compound; space group; case; theory; remark; γ_surf [J/m^2]
(10-11) Pt3Ru2 surface; R-3m, rhombohedral; t_film = 9.4 Å; r²SCAN+SOC; -; 2.42
(110) CuPt4Nb5 surface; P4/mmm, tetragonal; t_film = 5.9 Å; HSE06; doubtful: it includes the strain energy of another functional's geometry; 2.50